Calculated properties

- magnesium zinc chloride MgZn₂Cl₆ (C2/m), -0.75% biaxial strain in the (001) plane: r2SCAN+rVV10 longest distance from Zn to its first shell of neighbours 2.463 Å, strain normal to the (001) plane 0.839 %